Computed values

Formula & Space group & Case & Theory & Remark & Electron affinity χ [eV] \\
\hline
β-tin nitride(0001) & - & thickness t = 8.6 Å & PBEsol & - & 5.75 \\
AlCaAs(11-20) & P3m1, trigonal & thickness t = 4.0 Å & PBEsol & - & 3.17 \\
GeSiO$_{4}$(100) & Cmmm, orthorhombic & thickness t = 12.3 Å & TPSS & - & 4.91 \\
MoOSe(001) & P2$_{1}$3, cubic & thickness t = 11.1 Å & r²SCAN & doubtful: the cells may differ in a second way, such as a distortion that only some of them made, so their differences needn't come from the stated change & 4.99 \\
baddeleyite-type NbNO(010) & P2$_{1}$/c, monoclinic & thickness t = 5.0 Å & PBEsol & - & 2.29 \\
HfSiO$_{4}$ (hafnium silicate) & Cmmm, orthorhombic & (010) surface, thickness t = 6.6 Å & rSCAN & - & 4.99 \\
pyrite-type magnesium ditelluride(111) & Pa-3, cubic & thickness t = 12.3 Å & HSE06 & - & 4.68 \\
InGaSe2 & Pm & sheet, 1 layer & LDA & - & 4.35 \\
AlBAsSb & R3m & (11-20) surface, 7.8 Å film & r²SCAN+D3(BJ) & - & 4.42 \\
HfZrO$_{4}$ (HZO) & Pmmn, orthorhombic & (010) surface, thickness t = 7.2 Å & r²SCAN & - & 2.17 \\
ZnMgO$_{2}$(010) & Pmc2$_{1}$, orthorhombic & thickness t = 5.6 Å & optB86b-vdW & - & 3.53 \\
Ge$_{2}$PBr & Pmn2$_{1}$, orthorhombic & two-dimensional crystal, 2-layer stack & rev-vdW-DF2 & - & 4.51 \\
BiSbSe$_{2}$Te & R3m, rhombohedral & two-dimensional crystal, 3-layer stack & PBE+D3(BJ) & - & 4.76 \\
Na$_{2}$KAsO$_{4}$(100) & I-42m, tetragonal & thickness t = 8.6 Å & PBEsol & - & 3.04 \\
orthorhombic magnesium silicon nitride(010) & Pna2$_{1}$, orthorhombic & thickness t = 12.9 Å & LDA & - & 2.89 \\
kesterite ZnAg$_{2}$SiSe$_{4}$(100) & - & thickness t = 6.0 Å & PBE & - & 4.03 \\
Ga2Al2P3As & R3m & (11-20) surface, 9.8 Å film & LDA & - & 4.60 \\
Sb$_{2}$SeTe$_{2}$ & R3m, rhombohedral & two-dimensional crystal, 2-layer stack & PBE+D3(BJ) & doubtful & 4.07 \\
Bi$_{4}$Sb$_{2}$Te$_{9}$ & - & two-dimensional crystal & PBEsol & - & 4.41 \\
Bi$_{2}$MnS$_{2}$Te$_{2}$ & R3m, rhombohedral & two-dimensional crystal, 1-layer slab & rev-vdW-DF2 & doubtful & 4.51 \\
KNaCl$_{2}$(11-20) & R-3m, rhombohedral & thickness t = 8.5 Å & LDA & - & 2.11 \\
zinc-blende tin carbide(110) & F-43m, cubic & H-capped slab of thickness 3.6 Å & PBE0@PBE & - & 1.30 \\
Ca3S2Se & P-6m2 & (11-20) surface, 4.0 Å film & PBEsol & - & 2.43 \\
YAlO3 & R-3c & (11-20) surface, 5.3 Å film & HSE06@PBE & - & 1.97 \\